ordered GaP₀.₂As₀.₆Sb₀.₂ (space group Imm2, orthorhombic), (010) surface, 6.1-Å-thick slab by r2SCAN+D3(BJ) (remark: doubtful: it includes the strain energy of another functional's geometry) => surface energy γ 0.87 J/m^2